fluorine-modified amorphous Al2O3 (bare starting surface, 7.2 substitutions/nm², each replacing one O with 2 F) (1.11 nm^2 surface supercell) was studied in r2SCAN+rVV10 (remark: a rebuilt layer, which a real surface needn't reach; from a provisional projection; one patch of a glass that a learned potential made; the slab may be too thin), where its arithmetic mean of the F-Al ICOHP over added F atoms bonded to 2 Al equals -5.11 eV and its mean BO(F–Al) by ICOBI, added F bonded to 2 Al equals 0.37.

Within TASK, a near-interface N dangling bond with three Ga back bonds for SiO2 on polar-oriented Al0.25Ga0.75N (in the Al0.25Ga0.75N, 1.1 Å away from interface 2 with SiO2, nitrogen face (000-1)) (remark: one site in one model; shallow levels aren't counted) is found to have an equilibrium charge state with EF = E_VBM of Al0.25Ga0.75N of 0.00 e and a favored charge state under n-type-limit conditions, EF = EC of Al0.25Ga0.75N of -1 e.

Within r2SCAN+rVV10//rev-vdW-DF2, the reaction Ni(iPr-dad)* → Ni* + iPr-dad* on Ni-terminated δ-Ni2Si(100) (axes b < a < c) (iPr-dad: 1,4-diisopropyl-1,4-diazabutadiene) (remark: this method puts whole depositions too far uphill) is found to have a reaction energy for separately adsorbed reactants and products of 0.15 eV.

Within PBE0-D3(BJ)//ωB97X-D3(BJ), the gas-phase dissociation CoMe(CO) → CoMe + CO (remark: not checked against measurements) is found to have a BDE(0 K) of 1.53 eV.

Within DD-RSH-CAM, an interstitial Mo atom (Mo_i) in AlSb (F-43m, #216) (remark: a lower state may be missing; a charge may not be stable; this method missed its lab check) is found to have a maximum stable charge state of 2 e.

the N_O defect in a-In-Ga-O (In/Ga = 1/2) (in place of an O atom that was bonded to Ga at 1.81 and 1.86 Å and In at 2.06 Å, Fermi level at the bottom of the conduction band, with 1/2 N2 and 1/2 O2 as references) was studied in DD-PBE0 (remark: a learned potential made the glass; not checked against measurements, and a related check on crystals missed; one site in one model), where its formation energy in charge state +1 equals 6.42 eV and its formation energy in charge state -1 equals 3.59 eV.

the gas-phase dissociation GaClBr → GaBr + Cl was studied in B2GP-PLYP-D3(BJ)//ωB97X-D3(BJ) (remark: not checked against measurements), where its BDE(0 K) equals 2.06 eV.

An O atom (bonded to 1 In, 1 Ga and 1 Zn; 3.27 Å from the defect) at an O vacancy (charge +2; the missing O was bonded to 2 In and 1 Ga; nearest metals In at 2.3 Å, Ga at 2.9 Å, In at 3.0 Å, Ga at 3.7 Å and Ga at 3.8 Å) in InGaZnO4 with an amorphous structure was studied in r2SCAN meta-GGA (remark: not checked against measurements; a learned potential made the glass; without the cell's charged background, about 0.2 eV higher per unit of positive charge; with the core hole its sign may differ), where its O 1s BE shift (initial state only) vs. mean O BE of the defect-free film equals -0.54 eV and its initial-state chemical shift of the O 1s XPS binding energy from the same atom's defect-free value equals 0.00 eV.

Within vdW-DF2, Sn(NMe2)4 adsorbed on bare Ir(111) (coverage 0.98 per nm², intact) (remark: partly dissociated, with a bond stretched by over 18%; at best metastable, as a reacted form is lower in r2SCAN+rVV10) is found to have a shortest bond from adsorbate N to surface Ir of 2.18 Å.

Within r2SCAN meta-GGA, the O atom (of those within 4 Å) whose 1s level changes most at an O vacancy (charge +2) in amorphous oxide with a metal composition of In:Ga:Zn = 2:1:1 (remark: such values missed their lab check; a learned potential made the glass; some sites aren't minima in HSE06; some sites include a lasting rearrangement of the glass) is found to have a ¹⁷O C_Q magnitude (mean of the 3 sites with 2 In and 2 Zn neighbors) of 2.89 MHz and a size of the quadrupole coupling C_Q of ¹⁷O (mean over the 5 sites where it's bonded to 1 In, 1 Ga and 1 Zn) of 4.45 MHz.

Within ωB97X-D3(BJ), gaseous SnHMe2⁺ (singlet, cation of: hydridodimethyltin) is found to have a vibrational zero-point energy of 2.150 eV.

Within r2SCAN+rVV10//PBE0-D3(BJ), the gas-phase reaction Zr(N(CH3)2)4 → Zr(CH3NCH2)(N(CH3)2)2 + HN(CH3)2 (remark: the same calculation in ωB97M-V missed its lab check on main-group barriers; the saddle lies below the separated products) is found to have an activation enthalpy ΔH‡ at 298 K, one step of 135.2 kJ/mol.

Molybdenum as a solute on the (0001) face of Ru (P63/mmc, #194) (unreconstructed vicinal (01-19) surface with alternating A and B steps, mean terrace width 10.5 Å, Mo adatom attached to the close-packed B step (triangular microfacet), one Mo per 8.1 Å of step length) was studied in r2SCAN+rVV10 on rescaled PBEsol geometries, where its atomic magnetic moment of molybdenum equals 0.0 Bohr magnetons.

wurtzite-type AlN with scandium substituted on 29.2% of the cation sites (zero external stress, single Al34Sc14N48 SQS cell, concerted ferroelectric switching via layered hexagonal geometry) was studied in GGA-PBEsol, where its spontaneous polarization Ps (half the switched charge along c) equals 112.9 μC/cm².

Within rev-vdW-DF2 on r2SCAN+rVV10 geometries, the reaction B-C + H2O → B-OH + H-C of one molecule with one B-C bond in SiBCN glass (H atomic fraction 8%, model stoichiometry Si28B24N54C8H10) (one representative reaction site, r(B–C) = 1.61 Å, first shell of attacked B: 2 N + 1 C, of leaving C: 1 B + 3 Si, at 102°, 110° and 132° from the C–B bond) (remark: barely checked against measurements; the glass is a bond-switching model; other bonds change too; this glass's gap and easiest reactions may be those of defects; probably about 0.2 eV too low, to judge by coupled cluster on molecules; a higher saddle may lie on the way) is found to have a reaction barrier measured from the free molecule and the empty glass of 0.92 eV and a transition-state energy above the molecule's lowest state beside the bond of 1.55 eV.

Within r2SCAN + Boltzmann transport with a constant relaxation time, polarite (PdBi) (r2SCAN-optimized geometry with lattice parameters b < a < c) (remark: this method missed its lab check on Hall coefficients for a constant mean free path) is found to have an ordinary Hall effect (OHE) coefficient in a weak a-axis magnetic field at 295 K (negative for electrons) of 0.689 ×10⁻¹⁰ m³/C, a low-field Hall coefficient R0 for H ∥ b at T = 295 K of 1.19 ×10⁻¹⁰ m³/C, a weak-field ordinary Hall constant at 295 K for a c-axis field (positive if hole-like) of 2.98 ×10⁻¹⁰ m³/C and a low-field ordinary Hall constant at 295 K, averaged over field directions (positive if hole-like) of 1.62 ×10⁻¹⁰ m³/C.